Simulation summary

| formula | symmetry | functional | result |
|---|---|---|---|
| Rh2La3Si3 | Cmcm, orthorhombic | r²SCAN | imaginary part of the interband dielectric function at 0.5 eV 37; imaginary part of the interband dielectric function at 0.75 eV 32; imaginary part of the interband dielectric function at 1 eV 26; imaginary part of the interband dielectric function at 1.25 eV 21; imaginary part of the interband dielectric function at 1.5 eV 20; imaginary part of the interband dielectric function at 2 eV 18 |
| AlTh3C3 | P4/mmm, tetragonal | r²SCAN | imaginary part of the interband dielectric function at 0.5 eV 29; imaginary part of the interband dielectric function at 0.75 eV 26; imaginary part of the interband dielectric function at 1 eV 26; imaginary part of the interband dielectric function at 1.25 eV 15; imaginary part of the interband dielectric function at 1.5 eV 15; imaginary part of the interband dielectric function at 2 eV 14 |
| Zn12Rh5Sr2 | R-3m, rhombohedral | r²SCAN | imaginary part of the interband dielectric function at 3 eV 11; imaginary part of the interband dielectric function at 5 eV 5.4 |
| NbTa2Si6 | C222, orthorhombic | r²SCAN | imaginary part of the interband dielectric function at 3 eV 23; imaginary part of the interband dielectric function at 5 eV 20 |
| MgTi3Ir4 | R-3m | r²SCAN | imaginary part of the interband dielectric function at 0.5 eV 52; imaginary part of the interband dielectric function at 0.75 eV 29; imaginary part of the interband dielectric function at 1 eV 24; imaginary part of the interband dielectric function at 1.25 eV 21; imaginary part of the interband dielectric function at 1.5 eV 28; imaginary part of the interband dielectric function at 2 eV 20 |
| IrRhCa4 | C2/c, monoclinic | r²SCAN | imaginary part of the interband dielectric function at 0.5 eV 36; imaginary part of the interband dielectric function at 0.75 eV 31; imaginary part of the interband dielectric function at 1 eV 27; imaginary part of the interband dielectric function at 1.25 eV 21; imaginary part of the interband dielectric function at 1.5 eV 17; imaginary part of the interband dielectric function at 2 eV 13 |
| AlRu2Sc | Imm2, orthorhombic | r²SCAN | imaginary part of the interband dielectric function at 3 eV 18; imaginary part of the interband dielectric function at 5 eV 14 |
| RuWV2 | Fm-3m, cubic | r²SCAN | imaginary part of the interband dielectric function at 0.5 eV 83; imaginary part of the interband dielectric function at 0.75 eV 214; imaginary part of the interband dielectric function at 1 eV 76; imaginary part of the interband dielectric function at 1.25 eV 48; imaginary part of the interband dielectric function at 1.5 eV 38; imaginary part of the interband dielectric function at 2 eV 36 |
| V6GeSb | Pm-3, cubic | r²SCAN | imaginary part of the interband dielectric function at 3 eV 20; imaginary part of the interband dielectric function at 5 eV 8.1 |
| Ba4PtZn3 | Pmm2 | r²SCAN | imaginary part of the interband dielectric function at 3 eV 6.8; imaginary part of the interband dielectric function at 5 eV 3.8 |
| InMg5Sc2 | Amm2, orthorhombic | r²SCAN | imaginary part of the interband dielectric function at 0.5 eV 67; imaginary part of the interband dielectric function at 0.75 eV 45; imaginary part of the interband dielectric function at 1 eV 34; imaginary part of the interband dielectric function at 1.25 eV 32; imaginary part of the interband dielectric function at 1.5 eV 28; imaginary part of the interband dielectric function at 2 eV 19 |
| BaRhPF | P4/nmm | r²SCAN | imaginary part of the interband dielectric function at 0.5 eV 6.3; imaginary part of the interband dielectric function at 0.75 eV 8.0; imaginary part of the interband dielectric function at 1 eV 4.8; imaginary part of the interband dielectric function at 1.25 eV 2.3; imaginary part of the interband dielectric function at 1.5 eV 2.0; imaginary part of the interband dielectric function at 2 eV 4.9 |
| Mg5Ga3 | Cmmm | r²SCAN | imaginary part of the interband dielectric function at 0.5 eV 110; imaginary part of the interband dielectric function at 0.75 eV 75; imaginary part of the interband dielectric function at 1 eV 65; imaginary part of the interband dielectric function at 1.25 eV 55; imaginary part of the interband dielectric function at 1.5 eV 36; imaginary part of the interband dielectric function at 2 eV 26 |
| Fe3TaTi2 | P4/mmm, tetragonal | r²SCAN | imaginary part of the interband dielectric function at 0.5 eV 56; imaginary part of the interband dielectric function at 0.75 eV 36; imaginary part of the interband dielectric function at 1 eV 30; imaginary part of the interband dielectric function at 1.25 eV 29; imaginary part of the interband dielectric function at 1.5 eV 27; imaginary part of the interband dielectric function at 2 eV 28 |
| Al3Ga4MgLa2 | P-4m2, tetragonal | r²SCAN | imaginary part of the interband dielectric function at 3 eV 19; imaginary part of the interband dielectric function at 5 eV 7.1 |
| RuMnCrSi | F-43m, cubic | r²SCAN | imaginary part of the interband dielectric function at 0.5 eV 31; imaginary part of the interband dielectric function at 0.75 eV 5.7; imaginary part of the interband dielectric function at 1 eV 5.4; imaginary part of the interband dielectric function at 1.25 eV 16; imaginary part of the interband dielectric function at 1.5 eV 17; imaginary part of the interband dielectric function at 2 eV 20 |
| Al9YCa2 | R-3m, rhombohedral | r²SCAN | imaginary part of the interband dielectric function at 3 eV 18; imaginary part of the interband dielectric function at 5 eV 4.3 |
| Al3Pd2Mg | P6/mmm, hexagonal | r²SCAN | imaginary part of the interband dielectric function at 3 eV 8.6; imaginary part of the interband dielectric function at 5 eV 5.2 |
| Rh9Zr2Sc | P4/mmm, tetragonal | r²SCAN | imaginary part of the interband dielectric function at 3 eV 19; imaginary part of the interband dielectric function at 5 eV 10 |
| Pd2Y | Cmcm, orthorhombic | r²SCAN | imaginary part of the interband dielectric function at 3 eV 12; imaginary part of the interband dielectric function at 5 eV 9.8 |
| ZnIrHf2 | P4/mmm, tetragonal | r²SCAN | imaginary part of the interband dielectric function at 0.5 eV 49; imaginary part of the interband dielectric function at 0.75 eV 42; imaginary part of the interband dielectric function at 1 eV 23; imaginary part of the interband dielectric function at 1.25 eV 19; imaginary part of the interband dielectric function at 1.5 eV 25; imaginary part of the interband dielectric function at 2 eV 22 |
| AuCoSc2C | P4/mmm, tetragonal | r²SCAN | imaginary part of the interband dielectric function at 0.5 eV 58; imaginary part of the interband dielectric function at 0.75 eV 38; imaginary part of the interband dielectric function at 1 eV 25; imaginary part of the interband dielectric function at 1.25 eV 18; imaginary part of the interband dielectric function at 1.5 eV 13; imaginary part of the interband dielectric function at 2 eV 12 |
| FeTi2B2 | Cmmm, orthorhombic | r²SCAN | imaginary part of the interband dielectric function at 0.5 eV 45; imaginary part of the interband dielectric function at 0.75 eV 26; imaginary part of the interband dielectric function at 1 eV 26; imaginary part of the interband dielectric function at 1.25 eV 24; imaginary part of the interband dielectric function at 1.5 eV 24; imaginary part of the interband dielectric function at 2 eV 20 |
| Zn3Au2NiZr3 | P-62m, hexagonal | r²SCAN | imaginary part of the interband dielectric function at 0.5 eV 52; imaginary part of the interband dielectric function at 0.75 eV 43; imaginary part of the interband dielectric function at 1 eV 29; imaginary part of the interband dielectric function at 1.25 eV 31; imaginary part of the interband dielectric function at 1.5 eV 31; imaginary part of the interband dielectric function at 2 eV 24 |
| SnTiScC | P63mc, hexagonal | r²SCAN | imaginary part of the interband dielectric function at 0.5 eV 62; imaginary part of the interband dielectric function at 0.75 eV 43; imaginary part of the interband dielectric function at 1 eV 28; imaginary part of the interband dielectric function at 1.25 eV 22; imaginary part of the interband dielectric function at 1.5 eV 19; imaginary part of the interband dielectric function at 2 eV 21 |
| CaIn2Sn2 | Cmcm | r²SCAN | imaginary part of the interband dielectric function at 0.5 eV 199; imaginary part of the interband dielectric function at 0.75 eV 105; imaginary part of the interband dielectric function at 1 eV 55; imaginary part of the interband dielectric function at 1.25 eV 39; imaginary part of the interband dielectric function at 1.5 eV 35; imaginary part of the interband dielectric function at 2 eV 20 |
| Zn2Pd4MgGe | P4/mmm, tetragonal | r²SCAN | imaginary part of the interband dielectric function at 0.5 eV 59; imaginary part of the interband dielectric function at 0.75 eV 40; imaginary part of the interband dielectric function at 1 eV 19; imaginary part of the interband dielectric function at 1.25 eV 11; imaginary part of the interband dielectric function at 1.5 eV 7.6; imaginary part of the interband dielectric function at 2 eV 6.8 |
| platinum diarsenide | Pnnm, orthorhombic | r²SCAN | imaginary part of the interband dielectric function at 3 eV 25; imaginary part of the interband dielectric function at 5 eV 10 |
| Sn8CoCa4 | Pmm2, orthorhombic | r²SCAN | imaginary part of the interband dielectric function at 3 eV 11; imaginary part of the interband dielectric function at 5 eV 5.6 |
| Sr2AgZn3 | Fmmm | r²SCAN | imaginary part of the interband dielectric function at 3 eV 3.3; imaginary part of the interband dielectric function at 5 eV 3.3 |
| Zn2Pd2MgSr | P-3m1, trigonal | r²SCAN | imaginary part of the interband dielectric function at 3 eV 6.1; imaginary part of the interband dielectric function at 5 eV 3.1 |
| TiNiSi-type AlPdY | - | r²SCAN | imaginary part of the interband dielectric function at 3 eV 8.1; imaginary part of the interband dielectric function at 5 eV 7.5 |